Calculated properties

Crystal; Space group; Functional; Theoretical minimum direct band gap [eV]
PbGeSi2O8; Immm; GGA-PBEsol; 1.451